Task: estimate the WC result for ordered TaSi0.5Ge0.5 (Pmm2) (+1.5% axial strain in the [010] direction).
Answer: calculated E_gap 0.0 eV